1. SrCuAlSi2S7 in P3_1: r2SCAN ΔE_f -1.1 eV per atom
2. Cu(Bi) solid solution: r2SCAN dγ_SF/dc -8.45 mJ/m² per at.%, stacking fault energy of the pure metal 51.1 mJ/m², volume misfit of the solute atom 16.3 Å³
3. CaF2(111)/LaBr3(10-10) heterojunction: r2SCAN+rVV10 with HSE06 band edges hole barrier from CaF2 into LaBr3 -1.74 eV, electron barrier from LaBr3 into CaF2 3.35 eV
4. GaAs0.25Sb0.75/In0.75Al0.25As on GaAs0.25Sb0.75(110): HSE06 + spin-orbit coupling electron barrier from GaAs0.25Sb0.75 into In0.75Al0.25As -0.387 eV, hole barrier from GaAs0.25Sb0.75 into In0.75Al0.25As 0.640 eV, calculated band gap of GaAs0.25Sb0.75 0.564 eV, calculated band gap of In0.75Al0.25As 0.818 eV
5. RhTi on a-ZrO2: r2SCAN with HSE06 band edges (remark: a learned potential made the glass; doubtful) p-type Schottky barrier 3.89 eV
6. Cu2SnTe3(010) covered by ScSi(010), coincidence cell 4: r2SCAN+rVV10 work of separation per unit area 1.11 J/m^2, minimum atom–atom distance between film and substrate 2.33 Å, work function of ScSi minus that of Cu2SnTe3 -1.93 eV
7. Rb2O(111)/RbH(100) heterojunction, coincidence cell 2: r2SCAN+rVV10 with HSE06 band edges hole barrier from Rb2O into RbH 0.917 eV, electron barrier from RbH into Rb2O -0.238 eV
8. C2/m CuAl(11-2) on F-43m AlSb(110): r2SCAN+rVV10 minimum atom–atom distance between film and substrate 2.53 Å, interfacial dipole energy -0.0941 eV